Within rev-vdW-DF2, BiSbTe₃ (R3m, no. 160) is found to have a ρ_calc of 6.93 g/cc and a ΔE vs. competing phases of 7 meV/atom. CsRbAu2I6 (Cm) was studied in HSEsol, where its calculated energy band gap equals 1.1 eV. the Rb-Mg-Au compound RbMgAu₄ (Cmmm, no. 65) was studied in DFT-r2SCAN, where its ρ_calc equals 11.04 g/cc, its ΔE vs. competing phases equals 50 meV/atom and its N(EF) equals 0.29 per eV per atom. Within DFT-PBE, the chromium nickel arsenide CrNiAs (P6̄2m, no. 189) (non-spin-polarized) is found to have an E_f of -0.1 eV/atom. Within DFT-r2SCAN, the Pt-Zn compound PtZn (Pm3̄m, no. 221) (non-spin-polarized) is found to have an E_f of -0.6 eV/atom. the manganese indium aluminum selenide MnInAlSe₄ (I4̄, no. 82) was studied in r2SCAN+rVV10, where its E_f equals -0.9 eV/atom. CsGaSiS₄ (I222, no. 23) was studied in DFT-PBE, where its ρ_calc equals 2.60 g/cc, its ΔE vs. competing phases equals -56 meV/atom and its E_coh per atom equals 3.84 eV/atom. Within DFT-r2SCAN, the calcium magnesium gallium nitride CaMg₂GaN₃ (P6₃mc, no. 186) is found to have a ρ_calc of 3.77 g/cc, a ΔE vs. competing phases of 25 meV/atom and an E_coh per atom of 4.12 eV/atom. RbCd2Bi2 (I4/mmm) was studied in linear response in PBEsol, where its λ equals 0.78. the cobalt hydride Co₂H (I4₁/amd, no. 141) was studied in DFT-r2SCAN, where its highest magnetic moment on any atom equals 1.64 Bohr magnetons, its Js equals 1.61 T, its magnitude of the spin polarization at the Fermi level equals 70 % and its min(E_non-FM) − EFM equals 153 meV per magnetic atom. Within DFT-r2SCAN, the gadolinium rhodium sulfide GdRh₂S (P4mm, no. 99) is found to have a ρ_calc of 9.19 g/cc, a ΔE vs. competing phases of 161 meV/atom, an E_coh per atom of 5.47 eV/atom and a N(EF) of 0.38 per eV per atom. Within DFT-HSE06, BaSrZrTiO6 (P4/nmm) is found to have a net magnetization of 0.0 μ_B/atom. KNaSe (P-62m) was studied in DFT-HSE06, where its calculated minimum direct band gap equals 2.70 eV. the strontium ruthenium hydride Sr₂RuH₆ (Fm3̄m, no. 225) (compare: elements) was studied in BEEF-vdW, where its energy of formation ΔEf at the BEEF-vdW level equals -0.543 eV/atom and its BEEF-vdW ensemble spread in E_form equals 0.124 eV/atom. Within DFT-r2SCAN, the potassium molybdenum telluride KMo₃Te₃ (P6₃/m, no. 176) is found to have a cell volume per atom of 27 Å³/atom. Within DFT-r2SCAN, the yttrium indium nitride YInN₂ (R3̄m, no. 166) is found to have a cell volume per atom of 14 Å³/atom. Within DFT-r2SCAN, rhombohedral CsGeBr₃ is found to have an E_f of -1.2 eV/atom. Within r2SCAN+rVV10, CmAsTe (I4/mmm, no. 139) is found to have a rigidity modulus of 38 GPa and a modulus of elasticity of 97 GPa. the lithium gadolinium copper iodide LiGdCuI₅ (Cc, no. 9) was studied in DFT-r2SCAN (remark: the magnetic order is undecided), where its highest magnetic moment on any atom equals 7.00 Bohr magnetons, its Js equals 0.28 T and its min(E_non-FM) − EFM equals 0.0 meV per magnetic atom. Within DFT-r2SCAN, the Pr-Ni compound PrNi₅ (P6/mmm, no. 191) is found to have a ρ_calc of 8.70 g/cc, a ΔE vs. competing phases of -35 meV/atom and a N(EF) of 0.72 per eV per atom. Experimentally, PrNi5 (P6/mmm) has a density of 8.55 g/cm³ (CaCu5 type, X-ray density from lattice constants). Within DFT-HSE06, NbTeBr₃ (P2/c, no. 13) is found to have a calculated energy band gap of 1.5 eV. PH₃ (R3m, no. 160) was studied in r2SCAN+D4, where its calculated energy band gap equals 4.1 eV. Within r2SCANh, the gallium aluminum phosphide GaAl₂P₃ (Cmc2₁, no. 36) is found to have an E_f of -0.7 eV/atom. Within DFT-r2SCAN, the manganese cobalt antimonide MnCoSb (Fm3̄m, no. 225) is found to have a highest magnetic moment on any atom of 3.91 Bohr magnetons, a Js of 0.86 T, a magnitude of the spin polarization at the Fermi level of 38 % and a min(E_non-FM) − EFM of -6 meV per magnetic atom. In experiments on MnCoSb (Fm-3m), the saturation moment per atom is 1.27 μB (Fm-3m superstructure of C1b, stoichiometric bulk sample).